Within r2SCAN meta-GGA, orthorhombic CuGe3 (Cmmm) is found to have a crystal density of 5.93 g/cm3, an E_hull (compound itself excluded from the hull) of 70 meV/atom, a cohesive energy E_c of 3.81 eV/atom and a D(E_F) of 0.08 per eV per atom.
Fe7As16 (C2/m) was studied in r2SCAN meta-GGA, where its net magnetic moment μ equals 0.00 μB per atom.
tetragonal CoFe6Rh2 (I4/mmm) (double counting: fixed, bands: r2scan, kelvin: 600) was studied in r2SCAN+DMFT at 600 K with a fixed double counting, where its magnetic-ion PDOS normalized to the total DOS at the poorer DMFT gap edge (0 when the gap is absent or determined by a wide band) equals 0.00 % and its average long-lived magnetic moment of the Fe atoms from DMFT equals 2.32 μB.
Within r2SCAN+rVV10, triclinic Cl4Cu2FK (P-1) is found to have a ΔH_f of -1.37 eV/atom.
trigonal AsBi2Te2Tl (P-3m1) was studied in G0W0 from HSE06 with spin-orbit coupling, where its E_inv (G0W0, negative for inverted bands) equals 0.11 eV, its G₀W₀ margin of the topological class equals 0.11 eV and its persistent inversion energy in the single-shot GW approximation equals 0.11 eV.
monoclinic Ir2O7Sn (Pm) was studied in r2SCAN+rVV10, where its atomic volume equals 11.5 Å3/atom.
Within DFT (PBEsol), the (210) surface of ZrTaCo2 (P21/m) (no spin) is found to have a work function Φ of 4.31 eV.
Within r2SCAN meta-GGA, triclinic Ba2CuTe3 (P-1) is found to have a ΔH_f of -1.41 eV/atom.
Within r2SCAN meta-GGA, orthorhombic B4CrTi (Pbam) is found to have a largest atomic magnetic moment of 1.21 μB, a saturation magnetization of 0.00 T, an absolute value of the spin polarization at E_F of 0.00 % and a FM stabilisation energy against the most favourable competing order of -25 meV per magnetic atom.
ZrFeBi (F-43m) (double counting: fixed, bands: pbesol, kelvin: 600) was studied in PBEsol+DMFT at 600 K with a fixed double counting, paramagnetic, where its band gap of the paramagnetic state from DMFT equals 0.0 eV, its mass enhancement m*/m from DFT+DMFT equals 2.43, its DMFT-calculated electronic heat capacity coefficient per f.u. equals 33.5 mJ/(mol K²), its largest long-lived local moment along one axis in paramagnetic DMFT equals 1.06 μB and its largest equal-time local moment ⟨m_z²⟩^(1/2) from dynamical mean-field theory (DMFT) equals 1.89 μB.
monoclinic In2Sn5V3 (C2/m) was studied in r2SCAN meta-GGA, where its crystal density equals 6.75 g/cm3, its E_hull (compound itself excluded from the hull) equals 69 meV/atom, its cohesive energy E_c equals 3.53 eV/atom and its D(E_F) equals 0.46 per eV per atom.
MgSiO3 (P-1) was studied in r2SCAN meta-GGA, where its modulus of rigidity (G) equals 89 GPa and its Young's modulus E equals 220 GPa. Experiment gives MgSiO3 (bridgmanite (perovskite)) a shear modulus of 175 GPa (polycrystal, 298 K, Brillouin scattering). Experiment gives MgSiO3 (phase not stated) a Young's modulus of 90 GPa (ceramic).
orthorhombic AuBNi (Pmmm) was studied in r2SCAN meta-GGA, where its crystal density equals 13.16 g/cm3, its E_hull (compound itself excluded from the hull) equals 81 meV/atom, its cohesive energy E_c equals 4.84 eV/atom and its D(E_F) equals 0.50 per eV per atom.
rhombohedral La2MoO6 (R-3) was studied in r2SCAN meta-GGA, where its compression modulus equals 63 GPa.
Within r2SCAN meta-GGA, monoclinic Co2Ru5 (C2/m) is found to have a ΔH_f of 0.03 eV/atom.
rock-salt ZnO (Fm-3m) was studied in r2SCAN meta-GGA, where its modulus of rigidity (G) equals 75 GPa and its Young's modulus E equals 198 GPa. When ZnO (wurtzite, P63mc) is measured, the shear modulus is 45 GPa and the Young's modulus is 126 GPa (single crystal, average computed from measured stiffnesses).
A (102)-oriented surface of tetragonal CFeY (P4_2/mmc) was studied in r2SCAN meta-GGA, where its surface energy γ equals 1.58 J/m².
monoclinic FMg2Se4V (C2/m) was studied in r2SCAN+rVV10, where its atomic volume equals 19.1 Å3/atom.
Within r2SCAN+U, SrMnO2 (P3m1) is found to have a magnetization allowing for noncollinear spins of 0.00 T and a net moment per magnetic atom from an unconstrained noncollinear calculation of 0.00 μB.
A (110)-oriented surface of tetragonal La2N2Ni (I4/mmm) (treated as non-magnetic) was studied in r2SCAN meta-GGA, where its surface energy γ equals 0.87 J/m².
monoclinic FeO5ScTi (P2_1/c) was studied in r2SCAN+U, where its ΔH_f equals -2.95 eV/atom.
Within r2SCAN meta-GGA, orthorhombic Ba2Sc2Te5 (Cmcm) is found to have a calculated E_gap of 0.69 eV.
Within r2SCAN meta-GGA, trigonal NaO6ReSi (P312) is found to have a crystal density of 5.25 g/cm3, an E_hull (compound itself excluded from the hull) of 240 meV/atom and a cohesive energy E_c of 5.46 eV/atom.
rhombohedral Fe3O6Tc (R32) was studied in r2SCAN+U, where its atomic volume equals 10.5 Å3/atom.